Computed values

formula, space group, case, functional, remark, result
MoSTe, -, "2D sheet, 2L, parallel, top-layer S over bottom-layer Te", PBE+D3(BJ), doubtful, conduction band minimum below the vacuum level 3.29 eV
SeSnTe, -, "2D sheet, parallel bilayer, Te-on-Te stacking", DFT-LDA, -, electronic density of states near the Fermi level (within about 0.2 eV) 0.352 states/eV per atom
Cu2InSb, Pmn21, -, DFT (PBE), -, cell volume per atom 19.0 Å³/atom
orthorhombic Mo₂W, Fmmm, -, DFT (PBE), doubtful: it includes the strain energy of another functional's geometry, enthalpy of formation 0.00 eV per atom
tetragonal ordered ThSi₀.₅Ge₀.₅Te, P4/nmm, 2:2 superlattice, SevenNet-0 (machine-learned potential), -, cell volume per atom 27.1 Å³/atom
InSe, -, sheet, PBE+D3(BJ), -, valence band maximum below the vacuum level 5.99 eV
orthorhombic AgLiO₂Pd, Imm2, -, DFT (PBE), -, electron effective mass 0.78 m_e
In2B2N2SbAs, R3m, 2 + 2 superlattice, DFT (r2SCAN), -, electronic density of states near the Fermi level (within about 0.4 eV) 0.065 states/eV per atom
Hf3Ta3Ti2, Pmmm, 1 + 1 superlattice, RPBE, doubtful: it includes the strain energy of another functional's geometry, enthalpy of formation 0.17 eV per atom
hexagonal Mn₃PbSnV₃, P6̄m2, 1:1 superlattice, PET-OMat-S (machine-learned potential), -, cell volume per atom 14.8 Å³/atom
tetragonal CsRbSe, P4/nmm, 1:1 superlattice, PET-OMat-S (machine-learned potential), -, cell volume per atom 48.0 Å³/atom
Sb₂SeTe₂, -, "2D sheet, two monolayers stacked with a 180° twist, tellurium above antimony", PBE+D3(BJ), -, calculated lowest direct band-gap energy E_dir 0.427 eV